monoclinic TaGaB in P21/m | GGA-PBEsol (remark: doubtful: it relaxed to a cell whose proportions differ from the given one's by over 8%) | V/N 12.4 Å³/atom